First-principles data

At the LDA level, a neutral Mo-on-W antisite in WMoN2 [P63/mmc] (32-atom cell) (remark: doubtful: the average over energy may be far from the value at the Fermi level itself, and can even change the other way) shows an average DOS within approximately ±0.4 eV of the Fermi level of 0.389 states/eV per atom.
At the PBEsol level, a (001)-oriented surface of Ge2Si3 [C2/m, no. 12] (10.6 Å slab, dangling bonds saturated with H) shows a surface energy γ relative to the bulk crystal and gas-phase H2 of 0.462 J/m^2.
According to PBEsol, InGa3O6 [R3, no. 146] has a calculated width of the largest electronic gap close to EF of 2.098 eV and a calculated energy gap between occupied and unoccupied states of 2.098 eV. When (In0.25Ga0.75)2O3 (alloy) is measured, the band gap is 4.55 eV (PLD film).
According to r2SCAN, C substituting for N (site 2 of 2) in YSc2N3 [C2/c] (16.7% C) has an a-axis lattice constant of 5.728 Å, a b lattice parameter of 9.957 Å, a cell length c of 5.716 Å, an average distance from the dopant site to its 6 nearest neighbors of 2.367 Å and a volume change per atom of 1.981 %.